clean Rh(111) surface, surface Rh atom (bonded to 9 Rh, and to N of the adsorbate; 0.1 Å above the adsorbate-free surface's top heavy atom; one of 3 alike) beside adsorbed atomic N, coverage 1.01 per nm² by RPBE ΔSCF on r²SCAN+rVV10 geometries => Rh 3d5/2 binding energy (referenced to the Fermi level, calibrated to one measured line) 307.27 eV, Rh 3d5/2 binding energy shift relative to the substrate peak 0.05 eV